Compound	Space group	Case	Theory	Remark	Result
ordered WSe0.5STe0.5	Cm	-0.5% uniaxial strain along [001]	HSE12s	-	calculated smallest valence-to-conduction band gap at the same k-point 0.918 eV
Sc3GaO	Pm-3m	on the lattice of Sc3AlO	DFT-r2SCAN	-	avg. NN distance r_NN 2.372 Å; mean distance between the gallium site and the 12 closest atoms 3.098 Å
Au3In2Sn	R32	-	DFT-PBEsol	-	wavenumber of the lowest-lying optical phonon at the Brillouin zone centre (negative if imaginary) 32.37 cm^-1
Ca2PdNiZn	Imm2	-	DFT-PBEsol	without LO-TO splitting	maximum zone-center phonon frequency (no LO-TO splitting) 220 cm^-1
ordered In0.5Ga0.5As0.25P0.5Sb0.25	P2	+2% biaxial strain in the (100) plane, other dimensions held	HISS	-	calculated E_g 0.76 eV
ordered Ba0.5Ca0.5Mg2SbBi	Cm	-	PET-OMAD-S (machine-learned potential)	-	bulk modulus B 36 GPa
Hg6S2Te3Se	P1	-	DFT (LDA)	-	V/N 29.6 Å^3/atom
V2Pt	Fmmm	-	PET-MAD-S 1.6 (machine-learned potential)	-	formation energy per atom -0.40 eV per atom
In5AlAs6	Pmm2	-	DFT-PBEsol	-	Voigt–Reuss–Hill shear modulus 27.78 GPa; polycrystalline Young's modulus (Hill) 71.78 GPa; VRH Poisson's ratio 0.292; Vickers hardness (empirical model) 4.194 GPa; longitudinal sound velocity v_l (polycrystalline) 4.208 km/s; v_t (polycrystal) 2.280 km/s
TaNbTi	Imma	-	DFT-HSE06	-	wavenumber of the lowest-lying optical phonon at the Brillouin zone centre (negative if imaginary) -51.26 cm^-1
WC-type ZrSe	P-6m2	-	HISS	-	wavenumber of the lowest-lying optical phonon at the Brillouin zone centre (negative if imaginary) 244.8 cm^-1
Ba3SSe2	P-3m1	-	DFT-PBEsol	-	electron effective mass m* 0.41 mₑ
Ti6InPb	Pm-3	-	N12	-	density of states within about 0.2 eV of the Fermi energy 1.568 states/eV per atom
VNb3	Fm-3m	on the lattice of TiNb3	DFT-HSE06	-	density of states within about 0.2 eV of the Fermi energy 1.302 states/eV per atom; average v_F 5.288 10⁵ m/s
Pd2Ni	I4/mmm	+3% uniaxial strain along [001]	SevenNet-l3i5 (machine-learned potential)	doubtful: it relaxed to a cell whose proportions differ from the given one's by over 8%	V/N 13.9 Å^3/atom
Zn2Si	Fm-3m	-	r2SCAN+D4	-	density of states within about 0.2 eV of the Fermi energy 0.188 states/eV per atom; average v_F 10.21 10⁵ m/s